Calculated properties

compound & symmetry & case & method & remark & result \\
\hline
1T-NbTe2 & P-3m1 & - & vdW-DF2 & - & lowest q = 0 optical phonon frequency ν$_{opt}$ (minus sign if imaginary) 95.69 cm^-1 \\
intermetallic VMoPt$_{4}$ & Pmmm & - & PET-MAD-S 1.6 (machine-learned potential) & - & enthalpy of formation -0.48 eV/atom \\
intermetallic RuCuAl & P4/nmm & - & MS-B86bl & - & theoretical E$_{gap}$ 0.00 eV \\
intermetallic CaSc$_{2}$PdPt & Cmcm & - & PET-MAD-S 1.6 (machine-learned potential) & - & Hill-averaged shear modulus G$_{H}$ 22.57 GPa; Hill-averaged Young's modulus 61.65 GPa; ν$_{VRH}$ 0.366; longitudinal sound velocity v$_{l}$ (polycrystalline) 4.101 km s⁻¹; polycrystalline transverse sound velocity 1.887 km s⁻¹; Debye temperature Θ$_{D}$ from the average sound velocity 223.9 K \\
La$_{2}$NaO$_{5}$STa & Pc & - & r²SCAN & - & static k value 18.9 \\
LuO$_{6}$SbSn & P312 & - & SevenNet-0 (machine-learned potential) & - & c$_{44}$ 75.03 GPa; ν$_{VRH}$ 0.293; longitudinal sound velocity v$_{l}$ (polycrystalline) 5.551 km s⁻¹; polycrystalline transverse sound velocity 3.004 km s⁻¹; Debye temperature Θ$_{D}$ from the average sound velocity 424.5 K \\
AlGa$_{2}$PSb$_{2}$ & P3m1 & +1.5% [1$\bar{1}$00] uniaxial strain, lateral dimensions fixed & PBEsol & - & near-Fermi-level density of states (DOS, window half-width ≈ 0.2 eV) 0.048 states/eV per atom; energy difference ΔE with respect to the unstrained lattice 1.819 meV per atom; stress along the uniaxial loading direction (positive for tension) 1.496 GPa \\
intermetallic Mg$_{2}$Y & P6/mmm & - & MACE-MPA-0 (machine-learned potential) & - & bulk modulus 36 GPa \\
CsCu$_{2}$Na$_{4}$RbS$_{4}$ & Cmmm & - & r²SCAN & - & enthalpy of formation -1.08 eV/atom \\
lanthanum yttrium aluminum sulfide (La$_{3}$YAl$_{4}$S$_{12}$) & Pm & - & optB88-vdW & doubtful: it includes the strain energy of another functional's geometry & enthalpy of formation -1.86 eV/atom \\
AlB$_{3}$P$_{2}$Sb$_{2}$ & P3m1 & - & MACE-MPA-0 (machine-learned potential) & doubtful: it relaxed to a cell whose proportions differ from the given one's by over 8% & enthalpy of formation 0.14 eV/atom \\
lithium thallium iodide (Li$_{2}$TlI$_{3}$) & P$\bar{4}$m2 & at 3 GPa & SCAN & - & volume 30.4 Å³/atom \\
lithium magnesium mercury fluoride (Li$_{2}$MgHgF$_{6}$) & R3 & +3% uniaxial deformation along [0001] & HSE06 & - & theoretical lowest direct band-gap energy E$_{dir}$ 5.100 eV \\
magnesium mercury lead sulfide (MgHg$_{2}$Pb$_{2}$S$_{5}$) & Imm2 & - & HSE06 & - & lowest q = 0 optical phonon frequency ν$_{opt}$ (minus sign if imaginary) -44.73 cm^-1 \\
MgCdSn2P4 & I-4 & - & optB88-vdW & - & volume 26.3 Å³/atom \\
rubidium sodium lithium sulfide (RbNaLi$_{2}$S$_{2}$) & P4mm & - & HSE06 & doubtful: it includes the strain energy of another functional's geometry & enthalpy of formation -1.27 eV/atom \\
GeSi11C2 & R3m & -2.4% uniaxial strain along [0001], other dimensions held & r²SCAN+rVV10 & - & near-Fermi-level density of states (DOS, window half-width ≈ 0.4 eV) 0.079 states/eV per atom; energy difference ΔE with respect to the unstrained lattice 8.559 meV per atom; stress along the uniaxial loading direction (positive for tension) -6.686 GPa \\
CMgN$_{2}$ & R$\bar{3}$m & - & SOGGA & - & volume 10.8 Å³/atom \\
CMo$_{3}$N$_{3}$Ti & P3m1 & - & PBEsol+DMFT & - & highest long-lived on-site d-electron moment in the paramagnetic (PM) phase 0.160 Bohr magnetons; highest instantaneous on-site magnetic moment of the d electrons 1.698 Bohr magnetons; quasiparticle mass enhancement 1.161 \\
LiInS2 & Pmn21 & - & rev-vdW-DF2 & - & electron effective mass m* 0.25 m_e \\
Zr3N4 & R-3m & +1.6% biaxial strain in the (0001) plane & r²SCAN & - & lowest q = 0 optical phonon frequency ν$_{opt}$ (minus sign if imaginary) 61.94 cm^-1 \\
CdPd2Cu & Fm-3m & - & HSE06 & - & lowest q = 0 optical phonon frequency ν$_{opt}$ (minus sign if imaginary) 136.8 cm^-1 \\
francium rubidium tantalum oxide (FrRb$_{2}$TaO$_{4}$) & I$\bar{4}$2m & - & PBEsol & - & enthalpy of formation -2.22 eV/atom \\
yttrium indium scandium telluride (YInSc$_{2}$Te$_{2}$) & P4mm & under biaxial strain of +0.8% in the (001) plane & PET-OMat-S (machine-learned potential) & - & lowest q = 0 optical phonon frequency ν$_{opt}$ (minus sign if imaginary) 24.09 cm^-1 \\